Simulation summary

Compound	Symmetry	Functional	Result
C₈H₁₀N₈O₂	P2₁/c	r2SCAN+rVV10	hole mass (along a) 2.3 m_e; hole mass (along b) 5.8 m_e; hole mass (along c) 6.3 m_e
Ti₄Sb₂N	Pbam	r2SCAN	states at Fermi level with spin-orbit coupling 0.63 per eV per atom
CsAgPuCl₅	C2/c	r2SCAN+rVV10	energy above hull 64 meV/atom; cohesive energy 3.75 eV/atom; density 4.24 g/cm³; formation energy with spin-orbit coupling -1.959 eV/atom
C₁₈H₁₃Cl₂N₃OS	P-1	HSE06	calculated band gap 3.65 eV
SrAg₂In₂	I4/mmm	r2SCAN	field gradient Vzz (Sr) 2.81 ×10²¹ V/m²; field gradient's asymmetry (Sr) 0.00; quadrupole coupling size (Sr) 20.7 MHz; highest NQR line (Sr) 3.46 MHz; field gradient Vzz (Ag) -2.58 ×10²¹ V/m²; field gradient's asymmetry (Ag) 0.00
Ca₂VN₃	Cmce	r2SCAN	field gradient Vzz (V) 4.17 ×10²¹ V/m²; field gradient's asymmetry (V) 0.53; quadrupole coupling size (V) 5.24 MHz; highest NQR line (V) 1.09 MHz
NbVP	P-62m	r2SCAN	elastic constant (C11) 375 GPa; elastic constant (C12) 163 GPa; elastic constant (C13) 153 GPa; elastic constant (C33) 354 GPa; elastic constant (C44) 149 GPa
La3YRh8	R3m	r2SCAN	interband ε2 (0.5 eV) 70; interband ε2 (0.75 eV) 64; interband ε2 (1 eV) 56; interband ε2 (1.25 eV) 48; interband ε2 (1.5 eV) 44; interband ε2 (2 eV) 26